DFT results

compound; system; theory; remark; result
MoO(N(CH3)2)* → Mo(N(CH3)2)* + O* on Mo(321); -; r2SCAN+rVV10//rev-vdW-DF2; the same calculation in rev-vdW-DF2 missed its lab check; activation energy (Ea) relative to the adsorbed reactant state 0.66 eV
BHCl2* → BHCl* + Cl* on Rh(211); -; optB88-vdW//rev-vdW-DF2; the same calculation in rev-vdW-DF2 missed its lab check; "activation energy (Ea) relative to the adsorbed reactant state 0.17 eV; energy of the activated complex relative to the reactant in the gas phase -1.79 eV"
the reaction iPr-dad* → 2 CH3CH(CH3)NCH* on Ni(111); iPr-dad: 1,4-diisopropyl-1,4-diazabutadiene; rev-vdW-DF2; this method missed its lab check; "activation energy (Ea) relative to the adsorbed reactant state 0.45 eV; energy of the activated complex relative to the reactant in the gas phase -2.21 eV"
dissociation of adsorbed AlH3Br into AlH2Br* and H* on Al-terminated Al3Ta(110); -; r2SCAN+rVV10//rev-vdW-DF2; the same calculation in rev-vdW-DF2 missed its lab check; activation energy (Ea) relative to the adsorbed reactant state 0.24 eV
SiHCH3(ads) → CH3(ads) + SiH(ads) on Cu(111); -; r2SCAN+rVV10//rev-vdW-DF2; the same calculation in rev-vdW-DF2 missed its lab check; activation energy (Ea) relative to the adsorbed reactant state 1.26 eV
formation of cyclo[CH2CH2CH2CHCH]* and H* from cyclo[CH2CH2CH2CH2CH]* on the CoAl(110) facet with Al/Co termination; -; r2SCAN+rVV10//rev-vdW-DF2; "the same calculation in rev-vdW-DF2 missed its lab check; the slab's lower magnetic state isn't used"; activation energy (Ea) relative to the adsorbed reactant state 0.04 eV
reaction Al(C2H5)(Cp)* → Al(C2H5)* + (Cp)* on Al-terminated Al3Ti(110); -; rev-vdW-DF2; "this method missed its lab check; the saddle has no imaginary mode on a rigid slab"; activation energy (Ea) relative to the adsorbed reactant state 0.19 eV
the reaction SiCl3N(CH3)2* → N(CH3)2* + SiCl3* on Ru/Si-terminated CsCl-type RuSi(110); -; r2SCAN+rVV10//rev-vdW-DF2; "the same calculation in rev-vdW-DF2 missed its lab check; only an estimate, as no saddle converged"; "activation energy (Ea) relative to the adsorbed reactant state 1.27 eV; energy of the activated complex relative to the reactant in the gas phase 0.37 eV"
C2H2* → CHC* + H* on Ru(10-11); -; optB88-vdW//rev-vdW-DF2; the same calculation in rev-vdW-DF2 missed its lab check; "activation energy (Ea) relative to the adsorbed reactant state 0.58 eV; energy of the activated complex relative to the reactant in the gas phase -2.60 eV"
the reaction CH2CH* → CH2* + CH* on Al-terminated RuAl(100); -; r2SCAN+rVV10//rev-vdW-DF2; the same calculation in rev-vdW-DF2 missed its lab check; activation energy (Ea) relative to the adsorbed reactant state 2.04 eV
AlH3(N(CH3)3)* → AlH3* + N(CH3)3* on the Ir(111) surface; -; r2SCAN+rVV10//rev-vdW-DF2; "the same calculation in rev-vdW-DF2 missed its lab check; it probably has a faster way to split; only an estimate, as no saddle converged"; "activation energy (Ea) relative to the adsorbed reactant state 2.00 eV; energy of the activated complex relative to the reactant in the gas phase -3.29 eV"
the reaction MoO(NH3)Cl* → MoO(HCl)(NH2)* on Mo/N-terminated β-Mo2N(001); -; rev-vdW-DF2; "this method missed its lab check; only an estimate, as no saddle converged"; activation energy (Ea) relative to the adsorbed reactant state 2.68 eV
CH3CCHC* → CH2CCHC* + H* on the Al-terminated θ-CuAl2(001) surface; -; r2SCAN+rVV10//rev-vdW-DF2; "the same calculation in rev-vdW-DF2 missed its lab check; the surface itself rearranges"; activation energy (Ea) relative to the adsorbed reactant state 1.08 eV
HCO* dissociation into CO* + H* on ScSi(010) (Sc/Si termination, c < a < b setting); -; r2SCAN+rVV10//rev-vdW-DF2; "the same calculation in rev-vdW-DF2 missed its lab check; the program warned about an electronic state"; activation energy (Ea) relative to the adsorbed reactant state 0.74 eV
the reaction cyclo[CH2CH2CH2CH2CH2]* → cyclo[CH2CH2CH2CH2CH]* + H* on Si-terminated CoSi2(111); -; r2SCAN+rVV10//rev-vdW-DF2; the same calculation in rev-vdW-DF2 missed its lab check; "activation energy (Ea) relative to the adsorbed reactant state 0.92 eV; energy of the activated complex relative to the reactant in the gas phase 0.51 eV"
TiNBr3* → TiBr3* + N* on TiN(100) (N/Ti-terminated); -; optB88-vdW//rev-vdW-DF2; "the same calculation in rev-vdW-DF2 missed its lab check; the saddle has no imaginary mode on a rigid slab"; activation energy (Ea) relative to the adsorbed reactant state 2.60 eV
HCO* → CO* + H* on Co(0001); -; r2SCAN+rVV10//rev-vdW-DF2; "the same calculation in rev-vdW-DF2 missed its lab check; the saddle is mainly another motion than the bond's breaking"; activation energy (Ea) relative to the adsorbed reactant state 0.28 eV
reaction Ta(N(CH3)2)5* → Ta(CH3NCH2)(N(CH3)2)4* + H* on Si-terminated TaSi2(10-12); -; rev-vdW-DF2; "this method missed its lab check; the barrier may be too low, as DFT didn't follow the whole path"; "activation energy (Ea) relative to the adsorbed reactant state 0.41 eV; energy of the activated complex relative to the reactant in the gas phase -0.58 eV"
dissociation of adsorbed SiFCH3 into SiCH3* and F* on Si-terminated NbSi2(10-12); -; RPBE//rev-vdW-DF2; the surface itself rearranges; activation energy (Ea) relative to the adsorbed reactant state 0.49 eV
the reaction Ni(CO)4* → Ni(CO)3* + CO* on Al/Ni-terminated NiAl(110) precovered with 22.4 Ni per nm²; 0.94 nm² cell; optB88-vdW//rev-vdW-DF2; "the same calculation in rev-vdW-DF2 missed its lab check on clean surfaces' barriers; the surface itself rearranges; an adsorbed state may be short-lived; it may split as it lands"; activation energy (Ea) relative to the adsorbed reactant state 0.46 eV
the reaction Al(C2H5)2(Cp)* → Al(C2H5)(Cp)* + C2H5* on Al/Sc-terminated Al3Sc(111); -; RPBE//rev-vdW-DF2; the reactant is unbound in this method, so this means little; activation energy (Ea) relative to the adsorbed reactant state 0.19 eV
the reaction CHC* → C2* + H* on Si-terminated C54-TiSi2(111); -; rev-vdW-DF2; "this method missed its lab check; the surface itself rearranges"; activation energy (Ea) relative to the adsorbed reactant state 1.26 eV
SiCl3F(ads) → SiCl3(ads) + F(ads) on Si-terminated tetragonal WSi2(112); -; rev-vdW-DF2; "this method missed its lab check; a lower path, on which other bonds change too, may exist; only an estimate, as no saddle converged"; "activation energy (Ea) relative to the adsorbed reactant state 0.70 eV; energy of the activated complex relative to the reactant in the gas phase 0.30 eV"
the reaction Al(CH3CH(CH2)CH3)Cl* → AlCl* + CH3CH(CH2)CH3* on Al-terminated γ-TiAl(110); -; optB88-vdW//rev-vdW-DF2; the same calculation in rev-vdW-DF2 missed its lab check; activation energy (Ea) relative to the adsorbed reactant state 0.42 eV